Relaxed structures from a DFT study of a vacancy of W next to interstitial H in WS2 (P63/mmc); 2H polytype, at the measured lattice

They can include metastable forms, forms that only their symmetry keeps from distorting, and reference structures, such as a clean host or a free molecule. Many lattices were held, and may come from another functional. Learned potentials proposed many of the starting structures, and made any amorphous part.

A supercell with the defect (1 H, 48 S and 23 W atoms, charge -1, net moment 2 μB), relaxed in r2SCAN:
72
Lattice="-9.459 5.4612 0 -9.459 -5.4612 0 3.153 0 12.323" pbc="T T T"
S -7.878 -4.559 1.505
S -12.606 -1.823 1.503
S -9.46 -1.823 1.501
S -6.3 -1.824 1.504
S -3.147 -1.825 1.504
S -14.182 0.905 1.504
S -11.031 0.91 1.503
S -7.879 0.909 1.505
S -4.725 0.908 1.508
S -1.574 0.901 1.507
S -9.454 3.634 1.507
S -6.302 3.635 1.508
W -9.454 -3.649 3.067
W -6.3 -3.65 3.067
W -14.184 -0.916 3.072
W -11.034 -0.91 3.068
W -7.878 -0.913 3.065
W -4.72 -0.912 3.07
W -1.57 -0.918 3.074
W -12.606 1.816 3.071
W -9.454 1.815 3.073
W -6.301 1.815 3.074
W -3.148 1.816 3.072
W -7.878 4.543 3.074
S -7.878 -4.557 4.635
S -12.608 -1.823 4.636
S -9.461 -1.826 4.623
S -6.296 -1.827 4.625
S -3.149 -1.825 4.639
S -14.184 0.905 4.636
S -11.032 0.908 4.64
S -7.879 0.905 4.638
S -4.725 0.908 4.64
S -1.571 0.905 4.636
S -9.454 3.634 4.643
S -6.301 3.635 4.642
H -7.883 -1.802 6.659
S -9.451 -3.674 7.678
S -6.318 -3.675 7.679
S -14.158 -0.89 7.692
S -11.011 -0.881 7.697
S -7.884 -0.894 7.661
S -4.756 -0.882 7.698
S -1.609 -0.89 7.694
S -12.643 1.847 7.691
S -9.508 1.84 7.731
S -6.258 1.84 7.729
S -3.124 1.848 7.69
S -7.883 4.475 7.729
W -9.462 -1.861 9.247
W -6.308 -1.859 9.247
W -7.886 -4.578 9.255
W -12.583 -1.791 9.256
W -3.186 -1.792 9.256
W -14.203 0.926 9.255
W -1.567 0.928 9.255
W -11.058 0.957 9.256
W -4.711 0.957 9.256
W -9.538 3.618 9.27
W -6.228 3.619 9.269
S -7.883 -0.806 10.641
S -9.444 -3.654 10.825
S -6.325 -3.655 10.824
S -14.148 -0.878 10.826
S -10.996 -0.883 10.808
S -4.771 -0.883 10.807
S -1.618 -0.878 10.824
S -12.645 1.85 10.82
S -9.526 1.861 10.818
S -6.24 1.862 10.819
S -3.122 1.851 10.821
S -7.883 4.49 10.798

A supercell with the defect (1 H, 48 S and 23 W atoms, charge -1, net moment 2 μB), relaxed in HSE06:
72
Lattice="-9.459 5.4612 0 -9.459 -5.4612 0 3.153 0 12.323" pbc="T T T"
S -7.879 -4.56 1.516
S -12.607 -1.825 1.514
S -9.46 -1.824 1.513
S -6.3 -1.825 1.515
S -3.148 -1.826 1.515
S -14.182 0.903 1.515
S -11.031 0.908 1.513
S -7.879 0.908 1.516
S -4.725 0.907 1.518
S -1.574 0.901 1.518
S -9.454 3.633 1.517
S -6.302 3.634 1.519
W -6.301 -3.651 3.066
W -9.455 -3.65 3.066
W -14.184 -0.917 3.07
W -11.034 -0.911 3.067
W -7.878 -0.914 3.065
W -4.721 -0.914 3.069
W -1.571 -0.919 3.072
W -12.607 1.815 3.069
W -9.455 1.814 3.072
W -6.301 1.814 3.073
W -3.148 1.815 3.071
W -7.878 4.542 3.072
S -7.879 -4.558 4.621
S -12.608 -1.824 4.623
S -9.461 -1.827 4.612
S -6.297 -1.828 4.612
S -3.149 -1.826 4.625
S -14.184 0.904 4.622
S -11.033 0.907 4.626
S -7.879 0.904 4.625
S -4.725 0.906 4.627
S -1.572 0.904 4.622
S -9.455 3.633 4.628
S -6.301 3.634 4.628
H -7.883 -1.787 6.667
S -9.448 -3.678 7.689
S -6.32 -3.678 7.691
S -14.152 -0.886 7.703
S -11.01 -0.88 7.711
S -7.884 -0.899 7.685
S -4.757 -0.881 7.711
S -1.614 -0.887 7.705
S -9.524 1.849 7.74
S -6.242 1.85 7.738
S -12.648 1.851 7.703
S -3.118 1.852 7.702
S -7.883 4.468 7.745
W -9.463 -1.868 9.248
W -6.306 -1.867 9.248
W -7.885 -4.582 9.256
W -12.581 -1.789 9.257
W -3.188 -1.789 9.257
W -14.204 0.927 9.255
W -1.565 0.928 9.255
W -11.068 0.957 9.257
W -4.7 0.958 9.256
W -9.549 3.62 9.27
W -6.217 3.621 9.27
S -7.883 -0.814 10.63
S -9.442 -3.659 10.816
S -6.326 -3.66 10.815
S -14.143 -0.874 10.817
S -10.995 -0.882 10.797
S -4.772 -0.882 10.797
S -1.623 -0.875 10.815
S -12.65 1.853 10.811
S -9.539 1.868 10.806
S -6.227 1.868 10.806
S -3.116 1.854 10.811
S -7.883 4.482 10.786

A supercell with the defect (1 H, 48 S and 23 W atoms, charge -1, net moment 2 μB), relaxed in PBEsol:
72
Lattice="-9.459 5.4612 0 -9.459 -5.4612 0 3.153 0 12.323" pbc="T T T"
S -7.877 -4.563 1.5
S -12.604 -1.827 1.501
S -9.459 -1.827 1.499
S -6.298 -1.828 1.5
S -3.147 -1.829 1.5
S -14.18 0.902 1.5
S -11.03 0.905 1.501
S -7.879 0.906 1.499
S -4.723 0.904 1.503
S -1.573 0.898 1.504
S -9.453 3.63 1.502
S -6.301 3.632 1.503
W -9.453 -3.653 3.065
W -6.299 -3.654 3.064
W -14.183 -0.92 3.069
W -11.032 -0.914 3.068
W -7.876 -0.917 3.062
W -4.719 -0.916 3.067
W -1.569 -0.922 3.071
W -12.605 1.813 3.069
W -9.453 1.812 3.07
W -6.3 1.811 3.07
W -3.147 1.812 3.07
W -7.877 4.539 3.07
S -7.877 -4.561 4.633
S -12.607 -1.827 4.635
S -9.458 -1.831 4.623
S -6.297 -1.831 4.623
S -3.148 -1.828 4.637
S -14.184 0.901 4.634
S -11.03 0.906 4.639
S -7.877 0.902 4.635
S -4.725 0.905 4.638
S -1.57 0.901 4.634
S -9.453 3.63 4.64
S -6.3 3.63 4.639
H -7.884 -1.82 6.644
S -9.454 -3.669 7.68
S -6.318 -3.67 7.681
S -14.164 -0.889 7.697
S -11.017 -0.876 7.698
S -7.885 -0.897 7.664
S -4.752 -0.877 7.697
S -1.604 -0.89 7.699
S -12.643 1.85 7.695
S -9.5 1.837 7.745
S -6.266 1.838 7.74
S -3.125 1.852 7.693
S -7.884 4.489 7.729
W -9.467 -1.854 9.245
W -6.305 -1.852 9.245
W -7.887 -4.57 9.258
W -12.585 -1.787 9.26
W -3.187 -1.788 9.26
W -14.204 0.929 9.258
W -1.568 0.931 9.258
W -11.059 0.96 9.261
W -4.712 0.961 9.258
W -9.525 3.63 9.277
W -6.243 3.631 9.276
S -7.884 -0.773 10.611
S -9.447 -3.646 10.827
S -6.324 -3.646 10.826
S -14.153 -0.875 10.831
S -10.999 -0.879 10.813
S -4.771 -0.878 10.812
S -1.616 -0.875 10.829
S -12.645 1.853 10.825
S -9.529 1.865 10.828
S -6.241 1.865 10.827
S -3.125 1.854 10.825
S -7.884 4.507 10.81

A supercell with the defect (1 H, 48 S and 23 W atoms, charge -1, net moment 2 μB), relaxed in RPBE:
72
Lattice="-9.459 5.4612 0 -9.459 -5.4612 0 3.153 0 12.323" pbc="T T T"
S -7.878 -4.562 1.488
S -12.606 -1.826 1.486
S -9.461 -1.826 1.484
S -6.299 -1.827 1.487
S -3.148 -1.829 1.487
S -14.181 0.902 1.487
S -11.031 0.907 1.486
S -7.88 0.907 1.487
S -4.725 0.905 1.49
S -1.574 0.899 1.491
S -9.454 3.631 1.489
S -6.302 3.633 1.491
W -9.454 -3.652 3.068
W -6.3 -3.653 3.067
W -14.184 -0.919 3.072
W -11.034 -0.913 3.069
W -7.878 -0.917 3.065
W -4.72 -0.915 3.07
W -1.57 -0.922 3.075
W -12.606 1.813 3.072
W -9.455 1.812 3.073
W -6.301 1.811 3.074
W -3.148 1.813 3.073
W -7.878 4.539 3.074
S -9.461 -1.83 4.64
S -6.296 -1.83 4.641
S -7.878 -4.56 4.652
S -12.608 -1.825 4.654
S -3.149 -1.828 4.656
S -14.184 0.902 4.653
S -11.032 0.906 4.658
S -7.879 0.902 4.655
S -4.725 0.906 4.658
S -1.571 0.902 4.653
S -9.455 3.63 4.661
S -6.301 3.631 4.659
H -7.883 -1.791 6.653
S -9.452 -3.665 7.662
S -6.317 -3.665 7.664
S -14.164 -0.89 7.676
S -11.016 -0.881 7.678
S -7.884 -0.872 7.658
S -4.751 -0.882 7.678
S -1.602 -0.891 7.678
S -12.639 1.847 7.674
S -9.496 1.835 7.721
S -6.27 1.835 7.718
S -3.127 1.848 7.673
S -7.883 4.489 7.707
W -9.465 -1.85 9.248
W -6.305 -1.848 9.248
W -7.886 -4.57 9.255
W -12.587 -1.79 9.256
W -3.183 -1.791 9.256
W -14.203 0.929 9.255
W -1.567 0.931 9.255
W -11.053 0.955 9.256
W -4.715 0.955 9.254
W -9.524 3.623 9.269
W -6.242 3.624 9.268
S -7.883 -0.782 10.647
S -9.445 -3.646 10.842
S -6.323 -3.647 10.84
S -14.155 -0.879 10.842
S -11.001 -0.882 10.827
S -4.766 -0.882 10.826
S -1.611 -0.879 10.84
S -12.64 1.849 10.837
S -9.513 1.856 10.828
S -6.253 1.856 10.828
S -3.127 1.85 10.837
S -7.883 4.503 10.819
